First-principles data

orthorhombic GaAl$_{7}$Ca$_{2}$ [#21] by optB88-vdW (remark: doubtful: it includes the strain energy of another functional's geometry) -> energy of mixing from CaAl4 and CaGa4 in the I4/mmm structure 6.135 meV/atom